formula	space group	case	theory	lowest zone-center optical phonon frequency (negative if imaginary) [cm-1]
monoclinic La2AgIn3	Cm	-	SevenNet-l3i5 (machine-learned potential)	40.67
IrSnTe4	C2/m	+1.5% uniaxial strain along [001]	DFT-PBEsol	56.62